DFT (PBEsol) run on BaBeSiO4 in No. 8 finished: formation energy = -3.00 eV/atom